crystal	method	remark	0 K thermochemical limit for the reaction [eV]
electron-induced cleavage of a free ZrF2(OH) molecule into neutral ZrF2, the OH⁺ fragment ion and 2 outgoing electrons	CCSD(T)//ωB97X-D3(BJ)	not checked against measurements; a ground state's spin is unsure	18.75
gas-phase dissociative ionization e⁻ + Si(O)HMe → Si(O)Me + H⁺ + 2 e⁻	B2GP-PLYP-D3(BJ)//ωB97X-D3(BJ)	not checked against measurements	17.08